Simulation summary

PW91 run on CsCl-type cesium iodide, V_I^0 center, 32-atom cell, Cs-rich (remark: doubtful: it includes the strain energy of another functional's geometry) finished: formation energy = 0.90 eV
optB88-vdW run on ordered W0.25Mo0.75SSe [Cm], V_Se^0 center (site 2 of 4), 24-atom cell, from the pure elements (remark: doubtful: it includes the strain energy of another functional's geometry) finished: formation energy = 2.65 eV
r²SCAN run on Ge3Si11 [Cm], V_Ge^0 center (site 3 of 3), 56-atom cell, Ge-rich finished: formation energy = 3.95 eV
r²SCAN run on PbSnSTe [R3m], V_S^0 center, 28-atom cell, from the pure elements finished: formation energy = 2.31 eV
MACE-MPA-0 (machine-learned potential) run on ordered In0.25Ga0.25Al0.5P [Pm], Al_In^0 center, 32-atom cell, from the pure elements finished: formation energy = -0.86 eV
rev-vdW-DF2 run on BN [Fmm2], neutral H interstitial, 24-atom cell, B-rich finished: formation energy = 3.15 eV
PET-OMat-S (machine-learned potential) run on Ga4Al2As5Sb [P3m1], As_Ga^0 center (site 4 of 4), 36-atom cell, from the pure elements finished: formation energy = 1.79 eV
vdW-DF-C09 run on kieserite-type MgH2SeO5 [C2/c], Se_Mg^0 center, 36-atom cell, from the pure elements (remark: doubtful: it includes the strain energy of another functional's geometry) finished: formation energy = 7.40 eV
PET-MAD-S 1.6 (machine-learned potential) run on ordered MgS0.5Se0.375Te0.125 [P3m1], Te_i^0 center, 48-atom cell, from the pure elements finished: formation energy = 1.93 eV
r²SCAN run on CuGaSSe [Cc], V_S^0 center, under +0.75% of biaxial strain in the (001) plane ({001} on the underlying tetragonal axes), 32-atom cell, from the pure elements finished: formation energy = 3.00 eV
GGA-PBEsol run on LiLaIn6 [P4/mmm], La_Li^0 center, 32-atom cell, from the pure elements finished: formation energy = -1.13 eV
SevenNet-l3i5 (machine-learned potential) run on MgZnSiO4 [I212121], neutral Si vacancy, 28-atom cell, from the pure elements finished: formation energy = 14.22 eV